Computed values

Formula; Space group; System; Theory; Remark; Result; expt.
Sn2Cd2SeTe3; R-3m; -; r2SCAN; -; "calculated density 6.665 g/cc; mean NN distance 3.040 Å; a 4.338 Å; unit-cell parameter c 42.38 Å; average nearest-neighbor distance at the 6-coordinate Cd site 2.991 Å"; -
monoclinic Ti2MnSe3S3; Cm, monoclinic; -; HSE06; -; computed E_gap 0.00 eV; -
rhombohedral SbGaCl6; R-3, rhombohedral; -; PBEsol; -; CBM effective mass 0.96 m_e; -
trigonal Fe7Pd2 intermetallic; P-3m1, trigonal; in the unit cell of Fe7Co2; LDA; -; net spin moment 1.76 μ_B/atom; -
cubic TiTa3 intermetallic; Fm-3m, cubic; -; PBEsol; -; "a 6.519 Å; calculated density 14.16 g/cc; mean NN distance 2.823 Å"; -
monoclinic TaVSi6C8; Pm, monoclinic; +1.5% [100] uniaxial strain; r2SCAN; -; volume 11.1 Å3/atom; -
orthorhombic MgSc3O (magnesium scandium oxide); Cmmm, orthorhombic; -; optB86b-vdW; -; DOS within ~0.2 eV of EF 0.633 states/eV per atom; -
orthorhombic C4H16Cl6N2Pt; Immm, orthorhombic; -; r2SCAN+D3(BJ); -; "a 6.952 Å; b lattice parameter 9.969 Å; unit-cell parameter c 11.11 Å; calculated density 2.157 g/cc; mean NN distance 1.375 Å; min. Pt–1NN distance 2.334 Å"; -
cubic Xe (xenon); Fm-3m, cubic; under an applied pressure of 4 GPa; DSH; -; computed E_gap 9.17 eV; Xe (solid) at ambient pressure: band gap 9.28 eV (Wannier exciton series limit, exciton absorption spectra)
cubic TiFeIrZn intermetallic; F-43m, cubic; tetrahedral magnetic structure; r2SCAN; -; "DOS within ~0.4 eV of EF 0.869 states/eV per atom; maximum site-projected spin moment 2.741 μ_B"; -
monoclinic ordered HfS1.5Te0.5; C2/m, monoclinic; -1% [010] uniaxial strain; r2SCAN+D3(BJ); -; "distance from Hf to its farthest first-shell neighbor 2.545 Å; mean transverse strain ε_trans 0.203 %"; -
In2GaSbN4; Amm2; on the lattice of In2GaAlN4; HSE06; -; DOS within ~0.2 eV of EF 0.170 states/eV per atom; -
Fe4Ir2GaSn; P-4m2; on the lattice of Fe4Ir2GaGe; optB86b-vdW; -; net spin moment 1.20 μ_B/atom; -
orthorhombic WNbPt2 intermetallic; Cmmm, orthorhombic; -; BEEF-vdW; -; "polycrystalline transverse sound velocity 2.702 km s⁻¹; Debye temperature from elastic constants 355.3 K"; -
orthorhombic barium metasilicate; -; -3.6% biaxial strain parallel to (100), zero out-of-plane strain; M05; -; computed Eg (direct) 8.178 eV; -
hexagonal VSn intermetallic; P6/mmm, hexagonal; biaxially strained by +2% in the (10-10) plane; PBEsol; -; "DOS within ~0.2 eV of EF 0.861 states/eV per atom; strain energy 10.80 meV atom⁻¹; mean in-plane stress σ∥ (positive = tensile) 4.377 GPa"; -
monoclinic MgCu2SiSSe3; Cm, monoclinic; biaxially strained by -0.8% in the (001) plane; PBEsol; -; CBM effective mass 0.14 m_e; -
hexagonal CsAs4N3O6; P6/mmm, hexagonal; -; rev-vdW-DF2; -; volume 17.6 Å3/atom; -
trigonal KSc2Br6 (potassium scandium bromide); P-31m, trigonal; -; optPBE-vdW; -; DOS within ~0.2 eV of EF 1.179 states/eV per atom; -
cubic Laves phase NbCo2; -; -1.5% [001] uniaxial strain; r2SCAN; doubtful: the average over energy may be far from the value at the Fermi level itself, and can even change the other way; DOS within ~0.2 eV of EF 1.460 states/eV per atom; -
tetragonal Ni7Al intermetallic; I4/mmm, tetragonal; -; HSE12; doubtful: the cell isn't fully relaxed; net spin moment 0.68 μ_B/atom; -
trigonal Co2Al3 intermetallic; P-3m1, trigonal; -; EAM (force field); -; volume 15.5 Å3/atom; -
trigonal CaBePH; P3m1, trigonal; -; r2SCAN; -; "directional harmonic mean hole mass ⟨1/mh*⟩⁻¹ 0.448 m_e; shear modulus (VRH average) 61.57 GPa; polycrystalline Young's modulus (Hill) 144.8 GPa; C11 187.2 GPa; C12 43.59 GPa"; -
Zr2TiC2; P4/mbm; -; PBEsol; -; heat of formation -0.51 eV/atom; -
tetragonal MnPtZn2 intermetallic; I4/mmm, tetragonal; under an applied pressure of 3 GPa; r2SCAN; -; computed E_gap 0.00 eV; -
Ag2CuSn2; I4/mmm; -; HISS; -; volume 20.3 Å3/atom; -
Cd5Hg3S8; P3m1; P3m1 order with 12% unlike pairs; LDA; -; heat of formation -0.51 eV/atom; -
tetragonal PbHg4S5 (lead mercury sulfide); I4/mmm, tetragonal; under an applied pressure of 2 GPa; r2SCAN; -; volume 21.6 Å3/atom; -
cubic calcium metasilicate perovskite; Pm-3m, cubic; -; HSE06; -; bulk modulus B0 244 GPa; bulk modulus 246 GPa (perovskite, from high-pressure compression data, K0' = 4, not quenchable)
tetragonal AgIn intermetallic; P4mm, tetragonal; starting from the P4mm structure; SCAN; -; computed E_gap 0.00 eV; -
NbSbTe; P4/nmm; -; PET-OMat-S (machine-learned potential); doubtful: the cell is unstable against strain in DFT; "C11 67.41 GPa; C12 116.5 GPa; C13 55.53 GPa; C33 185.1 GPa; C44 2.35 GPa"; -
hexagonal Mo3InO9 (molybdenum indium oxide); P6mm, hexagonal; +3.6% [0001] uniaxial strain; HSE06; -; net spin moment 0.08 μ_B/atom; -